Computed values

SrAg6Ga4 (space group P-6m2) was studied in r2SCAN meta-GGA, where its absorption of a small sphere in water (400 to 700 nm) equals 20 μm²/μm³ and its absorption of a small sphere in water (700 to 1350 nm) equals 2.9 μm²/μm³.
alpha-VTeO4 was studied in r2SCAN+U+rVV10, where its site moments (V) equals 0.71 μB.
Within r2SCAN meta-GGA, TlCdO(PO4) (space group C2/c) is found to have an electron mass (along c) of 0.33 m_e, an electron mass (along b) of 0.33 m_e and an electron mass (normal to the bc plane) of 0.42 m_e.
Ag4Zn (space group Immm) was studied in r2SCAN meta-GGA, where its formation energy equals -0.01 eV per atom.
Within r2SCAN meta-GGA, Sc6NpO12 (space group R-3) is found to have an electron density of states mass of 24 m_e, an effective density of conduction states at 300 K of 2.9e+21 per cm³, a distance to the next conduction band of its spin of 0.00 eV, a distance to the conduction bottom of the other spin of 0.08 eV, a hole density of states mass of 21 m_e and an effective density of valence states at 300 K of 2.5e+21 per cm³.
Within r2SCAN+rVV10, C13H8N2OTe (space group C2) is found to have a distance to the next valence band of 0.03 eV.
Ca3Al4Si2 (space group C2/m) was studied in r2SCAN meta-GGA (remark: metallic, and in good metals electrons carry most of the heat), where its bulk over shear modulus equals 1.34, its longitudinal sound speed equals 6.82 km/s, its transverse sound speed equals 4.17 km/s, its mean sound speed equals 4.61 km/s, its Debye temperature equals 480 K and its minimum lattice thermal conductivity equals 1.0 W/(m K).
Within r2SCAN + SOC, AgZnInTe3 (space group Cm) is found to have a valence spin splitting of 7 meV, a valence spin splitting coefficient α of 0.34 eV Å, a conduction spin splitting of 2 meV and a conduction spin splitting coefficient α of 0.33 eV Å.